{"compound": "TlGdTe2", "space_group": "R-3m", "system": "Mössbauer signal from 155Gd nuclei", "method": "r²SCAN+rVV10", "Gd Mössbauer isomer shift with respect to a source in SmPd3 [mm/s]": 0.54, "gadolinium nuclear quadrupole coupling e²Qq [mm/s]": -0.11, "principal component of the electric field gradient at the gadolinium site [×10²¹ V/m²]": -0.24, "η of the EFG at Gd": 0.45}
{"compound": "GdTc4Ge2", "space_group": "Cmmm", "system": "155Gd Mössbauer spectrum", "method": "r2SCAN meta-GGA", "Gd Mössbauer isomer shift with respect to a source in SmPd3 [mm/s]": 0.58, "gadolinium nuclear quadrupole coupling e²Qq [mm/s]": -3.72, "principal component of the electric field gradient at the gadolinium site [×10²¹ V/m²]": -8.45, "η of the EFG at Gd": 0.15}
{"compound": "GdYb(PO4)2", "space_group": "I-4m2", "system": "Mössbauer signal from 155Gd nuclei", "method": "r2SCAN meta-GGA", "Gd Mössbauer isomer shift with respect to a source in SmPd3 [mm/s]": 0.57, "gadolinium nuclear quadrupole coupling e²Qq [mm/s]": -2.23, "principal component of the electric field gradient at the gadolinium site [×10²¹ V/m²]": -5.08, "η of the EFG at Gd": 0.00}
{"compound": "Gd3CuGeS7", "space_group": "P63", "system": "Mössbauer signal from 155Gd nuclei", "method": "r2SCAN meta-GGA", "Gd Mössbauer isomer shift with respect to a source in SmPd3 [mm/s]": 0.61, "gadolinium nuclear quadrupole coupling e²Qq [mm/s]": -4.66, "principal component of the electric field gradient at the gadolinium site [×10²¹ V/m²]": -10.6, "η of the EFG at Gd": 0.86}
{"compound": "GdYbSe3", "space_group": "Cmcm", "system": "155Gd Mössbauer spectrum", "method": "r²SCAN+rVV10", "Gd Mössbauer isomer shift with respect to a source in SmPd3 [mm/s]": 0.60, "gadolinium nuclear quadrupole coupling e²Qq [mm/s]": -4.63, "principal component of the electric field gradient at the gadolinium site [×10²¹ V/m²]": -10.5, "η of the EFG at Gd": 0.86}
{"compound": "GdYbAg2", "space_group": "Fm-3m", "system": "Mössbauer signal from 155Gd nuclei", "method": "r2SCAN meta-GGA", "Gd Mössbauer isomer shift with respect to a source in SmPd3 [mm/s]": 0.22, "gadolinium nuclear quadrupole coupling e²Qq [mm/s]": -0.20, "principal component of the electric field gradient at the gadolinium site [×10²¹ V/m²]": -0.45, "η of the EFG at Gd": 0.00}
{"compound": "KGd2CuMo4O16", "space_group": "C2/c", "system": "Mössbauer signal from 155Gd nuclei", "method": "r2SCAN meta-GGA", "Gd Mössbauer isomer shift with respect to a source in SmPd3 [mm/s]": 0.58, "gadolinium nuclear quadrupole coupling e²Qq [mm/s]": -2.19, "principal component of the electric field gradient at the gadolinium site [×10²¹ V/m²]": -4.98, "η of the EFG at Gd": 0.54}
{"compound": "GdBi2O4Cl", "space_group": "P4/mmm", "system": "Mössbauer signal from 155Gd nuclei", "method": "r2SCAN meta-GGA", "Gd Mössbauer isomer shift with respect to a source in SmPd3 [mm/s]": 0.53, "gadolinium nuclear quadrupole coupling e²Qq [mm/s]": -3.15, "principal component of the electric field gradient at the gadolinium site [×10²¹ V/m²]": -7.15, "η of the EFG at Gd": 0.00}
{"compound": "GdAg2FeO4", "space_group": "P-3m1", "system": "155Gd Mössbauer spectrum", "method": "r2SCAN meta-GGA", "Gd Mössbauer isomer shift with respect to a source in SmPd3 [mm/s]": 0.42, "gadolinium nuclear quadrupole coupling e²Qq [mm/s]": 3.43, "principal component of the electric field gradient at the gadolinium site [×10²¹ V/m²]": 7.80, "η of the EFG at Gd": 0.07}
{"compound": "GdRu2B2", "space_group": "Fddd", "system": "Mössbauer signal from 155Gd nuclei", "method": "r2SCAN meta-GGA", "Gd Mössbauer isomer shift with respect to a source in SmPd3 [mm/s]": 0.43, "gadolinium nuclear quadrupole coupling e²Qq [mm/s]": -3.96, "principal component of the electric field gradient at the gadolinium site [×10²¹ V/m²]": -9.00, "η of the EFG at Gd": 0.53}
{"compound": "GdBiBr6", "space_group": "C2", "system": "Mössbauer signal from 155Gd nuclei", "method": "r²SCAN+rVV10", "Gd Mössbauer isomer shift with respect to a source in SmPd3 [mm/s]": 0.52, "gadolinium nuclear quadrupole coupling e²Qq [mm/s]": 0.76, "principal component of the electric field gradient at the gadolinium site [×10²¹ V/m²]": 1.73, "η of the EFG at Gd": 0.06}
{"compound": "LaGdTl6", "space_group": "P4/mmm", "system": "155Gd Mössbauer spectrum", "method": "r2SCAN meta-GGA", "Gd Mössbauer isomer shift with respect to a source in SmPd3 [mm/s]": 0.61, "gadolinium nuclear quadrupole coupling e²Qq [mm/s]": -0.77, "principal component of the electric field gradient at the gadolinium site [×10²¹ V/m²]": -1.74, "η of the EFG at Gd": 0.00}
{"compound": "RbGdSe2", "space_group": "R-3m", "system": "155Gd Mössbauer spectrum", "method": "r²SCAN+rVV10", "Gd Mössbauer isomer shift with respect to a source in SmPd3 [mm/s]": 0.52, "gadolinium nuclear quadrupole coupling e²Qq [mm/s]": 1.42, "principal component of the electric field gradient at the gadolinium site [×10²¹ V/m²]": 3.22, "η of the EFG at Gd": 0.01}
{"compound": "GdTiO3Cl", "space_group": "C2/m", "system": "Mössbauer signal from 155Gd nuclei", "method": "r2SCAN meta-GGA", "Gd Mössbauer isomer shift with respect to a source in SmPd3 [mm/s]": 0.54, "gadolinium nuclear quadrupole coupling e²Qq [mm/s]": -8.85, "principal component of the electric field gradient at the gadolinium site [×10²¹ V/m²]": -20.1, "η of the EFG at Gd": 0.51}
{"compound": "EuGdAgTe3", "space_group": "P21/m", "system": "Mössbauer signal from 155Gd nuclei", "method": "r²SCAN+rVV10", "Gd Mössbauer isomer shift with respect to a source in SmPd3 [mm/s]": 0.55, "gadolinium nuclear quadrupole coupling e²Qq [mm/s]": -1.39, "principal component of the electric field gradient at the gadolinium site [×10²¹ V/m²]": -3.17, "η of the EFG at Gd": 0.47}
{"compound": "gadolinium", "space_group": "Cmme", "system": "Mössbauer signal from 155Gd nuclei", "method": "r2SCAN meta-GGA", "Gd Mössbauer isomer shift with respect to a source in SmPd3 [mm/s]": 0.07, "gadolinium nuclear quadrupole coupling e²Qq [mm/s]": 2.42, "principal component of the electric field gradient at the gadolinium site [×10²¹ V/m²]": 5.49, "η of the EFG at Gd": 0.83}